Simulation summary

Formula	Space group	System	Method	Result	measured
As7 P5 Ru3	P1, no. 1	+3% uniaxial strain along [010]	HSE06 hybrid DFT	theoretical band gap 1.42 eV	-
CdGeAs2 (cadmium germanium arsenide)	P-4m2, no. 115	-	r2SCAN meta-GGA	density 5.465 g/cm³; mean distance to the nearest neighbour 2.518 Å; lattice constant a 4.071 Å; lattice constant c 6.138 Å; mean distance from the Ge site to its 4 nearest neighbours 2.486 Å	CdGeAs2 (I-42d): density = 5.6 g/cm³ (crystalline state)
CrMnAl	I4mm	-	TM	volume 11.7 Å³ per atom	-
C1 Mo2 N2 Nb2	Imm2, no. 44	-	r2SCAN meta-GGA	volume 11.5 Å³ per atom	-
Nb2Fe3Sn2	R3m	-	mBEEF	hole mass (harmonic mean over directions) 0.866 m_e	-
Fr1 O2 Pd1	Cmcm, no. 63	-	HSE06 hybrid DFT	formation energy -0.70 eV per atom	-
Ag1 Al1 Co2	P3m1, no. 156	-1% uniaxial strain along [1-100]	AM05	density of states within about 0.2 eV of the Fermi level 0.827 states/eV per atom; mean Fermi velocity 2.886 10⁵ m/s; spin polarisation near the Fermi level -50.54 %; largest spin moment on one atom 1.807 μB	-
Au1 Si1 Ta2	P4/mmm, no. 123	-	rSCAN	formation energy -0.16 eV per atom	-
Cr1 Ni1	Pmma, no. 51	-	BEEF-vdW	lowest optical phonon at the zone centre (negative if imaginary) 114.5 cm⁻¹	-
Zr6C5	C2/m	-	N12	formation energy -0.85 eV per atom	-
Ge1 Si1 W1	Cmmm, no. 65	-	HISS+SOC	volume 14.0 Å³ per atom	-
H1 Na3 Te1	Pm-3m, no. 221	-	PET-MAD-S 1.6 (machine-learned potential)	volume 20.8 Å³ per atom	-